GGA-PBEsol predicts that S substituting for N in beta-TaNO (P21/c) (1 in 8) has a unit cell dimension a of 5.035 Å, a unit cell dimension b of 5.092 Å, a lattice constant c of 5.297 Å, a ⟨d⟩ from the doped site to its 4 NNs of 2.341 Å and a ΔV_atom/V_atom of 4.679 %.

PBE+D3(BJ) gives a sheet of InGaS2 (R3m) (4 layers) an effective mass of electrons of 0.21 m_0.

LDA predicts that a neutral Ti-site vacancy in WTiSe2Te2 (P3m1) (24-atom cell, μi = μi(pure element)) (remark: doubtful: it includes the strain energy of another functional's geometry) has a formation energy E_f of 3.36 eV.

GGA-PBE gives the (001) Li2AgSn2 surface (I4_1/amd) (14.9 Å thick film) a workfunction of 3.82 eV.